DFT results

Calculations on HfNbIn (I4mm, no. 107) with r²SCAN yield a density of states within about 0.2 eV of the Fermi level of 1.012 states/eV per atom and a mean Fermi velocity of 2.434 10⁵ m/s. Calculations on MgAg₈In₂ (100) (C2/m, no. 12) (slab thickness = 21.5 Å) with PBEsol yield a density of states within about 0.2 eV of the Fermi level of 0.298 states/eV per atom. Calculations on the (100) surface of RhNiCu2 (I-4m2) (5.5 Å film) with PBEsol yield a density of states within about 0.2 eV of the Fermi level of 1.415 states/eV per atom, a spin polarisation near the Fermi level of -37.62 % and a largest spin moment on one atom of 0.597 μB. Calculations on a neutral interstitial hydrogen atom in ordered Hf₀.₈Zr₀.₂C (I4/mmm, no. 139) (50-atom simulation cell, with respect to the elemental phases) with r²SCAN yield a formation energy of 0.77 eV. With HSE06, we obtain for RhNiP (101̄0) (P6̄2m, no. 189) (slab thickness = 5.1 Å) a calculated band gap of 0.00 eV. Calculations on MgV₂Rh₃ (101) (P4/mmm, no. 123) (slab thickness = 10.9 Å) with HSE12 yield a density of states within about 0.2 eV of the Fermi level of 0.337 states/eV per atom. Calculations on the (10-10) surface of HgZnO2 (R-3m) (3.7 Å film) with r²SCAN yield a mean distance to the nearest neighbour of 1.950 Å, a distance between the film's outermost nuclei of 3.313 Å and a shortest distance between two atoms of 1.933 Å. With r²SCAN, we obtain for ordered Na₀.₆₂₅Li₀.₃₇₅ (Im3̄m, no. 229) a lattice constant a of 7.958 Å. With r²SCAN, we obtain for Pt₉Pd₂Sb (P4/mmm, no. 123) a lattice constant a of 4.000 Å and a lattice constant c of 11.71 Å. Calculations on RuIr₄ (110) (I4/m, no. 87) (slab thickness = 12.8 Å) with SCAN+rVV10 yield a work function of 5.18 eV. With HSE06, we obtain for substitutional molybdenum on the platinum site in cooperite (PtS) (doped with 5% molybdenum) (remark: doubtful: the cells may differ in a second way, such as a distortion that only some of them made, so their differences needn't come from the stated change) a calculated widest gap near the Fermi level of 0.531 eV, a calculated gap between filled and empty levels of 0.531 eV, a net spin moment of the cell of 0.000 μB and a largest spin moment on one atom of 0.005 μB. In experiments on undoped PtS (tetragonal, B17, P42/mmc), the optical gap is 0.8 eV (polycrystal). With HSE06, we obtain for Sn substituting for Ag (site 1 of 2) in Ag3PSe4 (Pmn21) (8.33% Sn) a calculated widest gap near the Fermi level of 0.611 eV and a calculated gap between filled and empty levels of 0.000 eV. With r2SCAN+SOC, we obtain for Sc₂ZrN₂ (112̄0) (R3̄m, no. 166) (slab thickness = 8.0 Å) a density of states within about 0.2 eV of the Fermi level of 0.699 states/eV per atom. With PET-OMAD-S (machine-learned potential), we obtain for Mg₈RuRh₃Ir₂Au₂ (Pm, no. 6) a formation energy of -0.34 eV per atom. Calculations on Cr3Fe (R-3m) with r²SCAN (remark: without LO-TO splitting) yield a highest zone-center phonon frequency of 351 cm⁻¹. Calculations on La₈AgCu₂ (110) (C2/m, no. 12) (slab thickness = 5.0 Å) with PET-MAD-S 1.6 (machine-learned potential) (remark: doubtful) yield a surface energy of 0.72 J/m². Calculations on Au substituting for Ag in Ti3AgCu4 (Pmm2) (1 in 4) with SevenNet-l3i5 (machine-learned potential) yield a substitution energy of -0.68 eV. Calculations on W₅MoN₆ (P3m1, no. 156) with HISS yield a density of states within about 0.4 eV of the Fermi level of 0.523 states/eV per atom. With MS0, we obtain for substitutional indium on the copper site in 2H delafossite CuAlO₂ (1 in every 8 substituted) (remark: doubtful: it includes the strain energy of another functional's geometry) a substitution energy of 0.86 eV. With WC, we obtain for Ba₂As (110) (Fm3̄m, no. 225) (slab thickness = 16.4 Å) a density of states within about 0.2 eV of the Fermi level of 0.912 states/eV per atom. Calculations on a neutral selenium monovacancy (3-fold site) in Ga₂Se₃ (I4₁md, no. 109) (in the gallium-rich limit, using a cell of 40 atoms) with LDA (remark: doubtful: it includes the strain energy of another functional's geometry) yield a formation energy of 1.42 eV. Calculations on Mo₂Al₂B₇C (Fmm2, no. 42) (dopants on mutually distant sites) with r²SCAN yield a density of states within about 0.4 eV of the Fermi level of 0.251 states/eV per atom and an interaction energy of the pair (negative for attraction) of -0.128 eV. Calculations on the (001) surface of RuNi4 (Immm) (6.2 Å film) with r²SCAN yield a mean distance to the nearest neighbour of 2.409 Å, a distance between the film's outermost nuclei of 4.781 Å and a shortest distance between two atoms of 2.390 Å. With r²SCAN, we obtain for CuSbSe (100) (Pmn2₁, no. 31) (slab thickness = 7.7 Å) a density of states within about 0.2 eV of the Fermi level of 0.286 states/eV per atom.